Simulation summary

With RPBE on r2SCAN+rVV10 geometries, we obtain for the CoSi$_2$(001)/Pca2_1-Hf$_{0.5}$Zr$_{0.5}$O$_2$(001)/CoSi$_2$(001) junction in short circuit with Si termination of both electrodes (8 cation planes thick, ordered alloy, fluorite-type CoSi2 strained to fit the film, abrupt single-domain model, polarization counted from cubic fluorite, with 1/2 H added for each outermost cation at its top interface, polarized toward the top interface) (remark: not checked against measurements; the electrode is strained by up to 5.1%) an out-of-plane electric field in the film (negative when opposite to the polarization) of -2.4 MV/cm.
With r²SCAN, we obtain for a Zn atom (bonded to 4 O at 1.92 to 2.06 Å) in amorphous Ga-Zn oxide (Ga:Zn = 1:5) (defect-free, quenched sample 3) (remark: such values missed their lab check; a learned potential made the glass) a zinc-67 quadrupolar coupling C_Q of -21.6 MHz and a η (EFG) of 0.49.
Calculations on a loss peak (mostly the bend of OH bonded to Hf and Si) in the infrared difference spectrum (after less before, reacting groups only, field normal to the surface, 20 cm-1 line width) of the step O-HfCl3* + HCOOH → O-HfCl2(O2CH)* + HCl (earlier: HfCl4 binds at O-H and loses Cl as HCl) on Q³ α-cristobalite SiO$_2$(101) surface (4.9 SiOH nm⁻²) (simulation cell of 1.6 nm²) with r2SCAN+rVV10 (remark: not checked against measurements; the product may have lower forms) yield a decrease in IR intensity per cell (single-line equivalent, matched by peak height) of 130 km/mol.
Calculations on O on P's site next to a vacancy of In in zinc-blende InP in F-43m (charge -1, spin 1/2, about Cs symmetry, nucleus: O with 3 In at 2.18 Å, part of the defect, 4.82 Å from the atom with the most spin) with r2SCAN on HSE06 geometries (remark: in a test radical the isotropic part was over 25% off the all-electron value) yield an a$_{iso}$(¹⁷O) of 0.30 MHz and an axial component of the ¹⁷O hyperfine tensor, (A∥ − A$_{iso}$)/2 of -0.14 MHz.
With RPBE//rev-vdW-DF2, we obtain for the reaction Al(N(CH3)2)2(dmap)* → Al(N(CH3)2)(dmap)* + N(CH3)2* on Al-terminated Ni2Al3(10-11) (dmap: 1-dimethylamino-2-propoxide) (remark: the barrier may be far too high, as the path may not begin at the reactant's lowest pose) a reaction barrier measured from the adsorbed reactant of 1.21 eV and an apparent activation energy relative to the gas-phase reactant of 0.13 eV.
Calculations on the dissociation of adsorbed RuOF4 into adsorbed RuF4 and O on C2H5-precovered Ru(0001) (4.9 C2H5 per nm²) (supercell area of 1.02 nm²) with harmonic transition-state theory on rev-vdW-DF2 (remark: this method missed its lab check on clean surfaces' barriers; the layer has a lower arrangement that the search missed; the saddle has no imaginary mode on a rigid slab; the search may have missed a lower arrangement of the layer; may be too fast, as any rise to the separated fragments isn't counted) yield a log10 of the forward rate constant in s⁻¹ at 200 °C of 10.2, a log10 of the forward rate constant in s⁻¹ at 300 °C of 10.7 and a log10 of the forward rate constant in s⁻¹ at 400 °C of 11.0.
With TASK, we obtain for phosphorus vacancy near the heterointerface of pseudomorphic In$_{0.5}$Ga$_{0.5}$P grown on GaAs(001) (d$_{int}$ = 0.7 Å in In$_{0.5}$Ga$_{0.5}$P (interface #1), 1NN shell: 3 Ga, 1 In) (remark: one site in one model; includes a wider rearrangement of the stack; not converged with the cell's size; the same calculation in HSE06 missed its lab check) a defect effective U parameter centered on charge state -2 of 0.03 eV.
Calculations on CH$_3$CH$_2$C* → CH$_3$CHC* + H*, Al/Cu-terminated η2-CuAl(001), axes b < c < a with harmonic transition-state theory on RPBE//rev-vdW-DF2 yield a log10 of the forward rate constant in s⁻¹ at 200 °C of 1.4, a log10 of the forward rate constant in s⁻¹ at 300 °C of 3.4, a log10 of the forward rate constant in s⁻¹ at 400 °C of 4.8 and a base-10 logarithm of the per-site reverse rate constant in s⁻¹ at 300 °C and unit coverages of 4.1.
Calculations on N on Si's site near the interface of pseudomorphic Si0.75Ge0.25 on Si(001) (located in Si$_{0.75}$Ge$_{0.25}$, interface 1 at a distance of 3.1 Å) with HSE (remark: one site in one model; this method missed its lab check) yield a +1/0 trap level above the Si$_{0.75}$Ge$_{0.25}$ valence band edge of 0.10 eV and a 0/-1 trap level above the Si$_{0.75}$Ge$_{0.25}$ valence band edge of 0.59 eV.
With r2SCAN+rVV10, we obtain for the reaction Sn* + 4 F* + 4 SiI4(g) → Sn vacancy + SnI4(g) + 4 SiFI3(g) at a top Sn atom (originally bonded to 6 F) on (001)-oriented SnF$_4$ surface (cell area 1.65 nm²) (remark: this method missed its lab check on which materials etch) an overall energy of reaction per atom etched of -0.25 eV.
With r2SCAN on HSE06 geometries, we obtain for the (V$_{\mathrm{O}}$–B$_{\mathrm{Si}}$) defect complex in hafnon (HfSiO$_4$) (charge 0, spin 1/2, about Cs symmetry, nucleus: Hf with 8 O at 2.12 to 2.29 Å, 6.58 Å from the atom with the most spin) a spin-up minus spin-down electron count in the atom's Voronoi cell of 0.004 electrons.
With rev-vdW-DF2, we obtain for CHOH(ads) on Ir(111) at a preadsorbed hfac coverage of 1.9 nm⁻² (1.61 nm² cell, hfac: hexafluoroacetylacetonate) a q$_{ads}$ (Bader) of 0.26 e, a work function change upon adsorption, ΔΦ of -0.11 eV and a maximum harmonic vibrational wavenumber of the adsorbate of 2931 1/cm.